{"formula": "BaCa₂Zn₂Ga₂ (112̄0) surface", "sg": "No. 166", "case": "film thickness 11.4 Å", "xc": "HSE06", "remark": "doubtful: it includes the strain energy of another functional's geometry", "surface energy γ [J/m²]": 0.8}
{"formula": "W2Mo2S5Te3", "sg": "Pm", "case": "Bi substituting for Te (site 1 of 3), 1 in 6", "xc": "rVV10", "computed largest energy gap near the Fermi level [eV]": 0.366, "computed occupied-unoccupied gap [eV]": 0.000}